Computed values

MoO3 [P4/nmm] by r²SCAN => crystal density 4.213 g/cm3, mean NN distance 1.798 Å, a 5.261 Å, length of lattice vector c 4.099 Å, average distance d_avg from Mo to the 6 nearest atoms 1.945 Å; vs measured: MoO3 (Pnma): density = 4.7 g/cm³ (298 K)
SnGe2SiO8 [P2/m] by r²SCAN => crystal density 6.070 g/cm3, mean NN distance 1.860 Å, a 4.412 Å, b 2.909 Å, length of lattice vector c 8.953 Å, interaxial angle β in the conventional cell 90.20 deg
Ru4Ir3RhCo6 [Pm] by GGA-PBEsol => crystal density 13.64 g/cm3, mean NN distance 2.537 Å, a 4.553 Å, b 2.629 Å, length of lattice vector c 14.70 Å, interaxial angle β in the conventional cell 95.94 deg
Ba2Sc2Cu2TeSe5 [Amm2] by r²SCAN => crystal density 5.534 g/cm3, mean NN distance 2.636 Å, a 10.50 Å, b 4.106 Å, length of lattice vector c 14.12 Å, avg. NN distance (Te) 2.568 Å